Simulation summary

1. ordered Zn0.25Mg0.75S [P-43m]: PBEsol density 2.235 g/cm³, mean distance to the nearest neighbour 2.395 Å, lattice constant a 5.829 Å, mean distance from the Mg site to its 6 nearest neighbours 2.619 Å
2. C4H6N2Te2Ge [Pmmn]: HSE06+D3 density 2.579 g/cm³, mean distance to the nearest neighbour 1.279 Å, lattice constant a 8.376 Å, lattice constant b 11.47 Å, lattice constant c 5.497 Å, mean distance from the Te site to its first shell of neighbours 1.957 Å
3. Mn2GeIn [P4/mmm]: PBEsol density 8.720 g/cm³, mean distance to the nearest neighbour 2.567 Å, lattice constant a 2.903 Å, lattice constant c 6.717 Å, mean distance from the In site to its 14 nearest neighbours 2.940 Å
4. CuGaSiSe4 [Ama2]: r2SCAN density 4.843 g/cm³, mean distance to the nearest neighbour 2.313 Å, lattice constant a 7.998 Å, lattice constant b 7.987 Å, lattice constant c 10.25 Å; vs lab value: CuGaSiSe4 (tetragonal): density = 4.74 g/cm³
5. Sc-Zr-V-Bi compound Sc3Zr3VBi2 [P-62m]: r2SCAN density 7.090 g/cm³, mean distance to the nearest neighbour 2.872 Å, lattice constant a 7.717 Å, lattice constant c 3.984 Å, mean distance from the Sc site to its 2 nearest neighbours 2.695 Å
6. MgHg2Zn2Te5 [R3m], R3m order with 36% unlike pairs: r2SCAN density 6.136 g/cm³, mean distance to the nearest neighbour 2.721 Å, lattice constant a 4.504 Å, lattice constant c 110.4 Å
7. Na2TeCl4Br2 [I4/mmm]: HSE06 density 2.918 g/cm³, mean distance to the nearest neighbour 2.784 Å, lattice constant a 7.097 Å, lattice constant c 10.74 Å, mean distance from the Na site to its 12 nearest neighbours 3.632 Å
8. hafnium silicide Hf7Si [I4/mmm]: r2SCAN density 12.71 g/cm³, mean distance to the nearest neighbour 2.969 Å, lattice constant a 5.066 Å, lattice constant c 13.01 Å, mean distance from the Hf site to its first shell of neighbours 3.157 Å
9. MoWS6 [P4mm]: r2SCAN density 3.261 g/cm³, mean distance to the nearest neighbour 2.209 Å, lattice constant a 6.331 Å, lattice constant c 5.998 Å, mean distance from the S site to its first shell of neighbours 2.275 Å
10. YInAl2O6 [Cm]: r2SCAN density 5.204 g/cm³, mean distance to the nearest neighbour 1.941 Å, lattice constant a 11.23 Å, lattice constant b 3.092 Å, lattice constant c 6.692 Å, β of the conventional cell 103.8 °
11. CrTi2HfC2N2 [Cm], Cm order with 54% unlike pairs: r2SCAN density 7.664 g/cm³, mean distance to the nearest neighbour 2.112 Å, lattice constant a 10.11 Å, lattice constant b 3.089 Å, lattice constant c 10.66 Å, β of the conventional cell 100.1 °
12. indium boride InB2 [P6/mmm]: PBEsol density 6.553 g/cm³, mean distance to the nearest neighbour 2.112 Å, lattice constant a 3.129 Å, lattice constant c 4.077 Å, mean distance from the In site to its 12 nearest neighbours 2.724 Å
13. bismuth sulfide Bi2S3 [R-3m]: r2SCAN density 6.961 g/cm³, mean distance to the nearest neighbour 2.753 Å, lattice constant a 3.950 Å, lattice constant c 27.23 Å, mean distance from the S site to its 6 nearest neighbours 2.765 Å; vs lab value: Bi2S3 (bismuthinite, stibnite type, Pnma): density = 6.8081 g/cm³ (299 K, X-ray diffraction)
14. Sc-Au-Cd compound ScAuCd [P4/mmm]: r2SCAN density 9.995 g/cm³, mean distance to the nearest neighbour 2.948 Å, lattice constant a 3.587 Å, lattice constant c 9.151 Å, mean distance from the Cd site to its 10 nearest neighbours 2.991 Å
15. Mo-Ag-Co compound MoAg2Co [Cmcm]: PBEsol density 10.40 g/cm³, mean distance to the nearest neighbour 2.509 Å, lattice constant a 5.135 Å, lattice constant b 10.69 Å, lattice constant c 4.310 Å, mean distance from the Ag site to its 12 nearest neighbours 2.802 Å
16. Nb-Pt-In compound NbPtIn [P-62m]: PBEsol density 12.83 g/cm³, mean distance to the nearest neighbour 2.785 Å, lattice constant a 7.793 Å, lattice constant c 2.973 Å, mean distance from the Nb site to its 11 nearest neighbours 2.948 Å